Calculated properties

Crystal  Space group  Case  Functional  Remark  Density of states within about 0.2 eV of the Fermi level [states/eV per atom]
NbSn₃S₈  P2/m, no. 10  freestanding sheet, 2 monolayers  DFT (LDA)  doubtful: the cells may differ in a second way, such as a distortion that only some of them made, so their differences needn't come from the stated change  0.174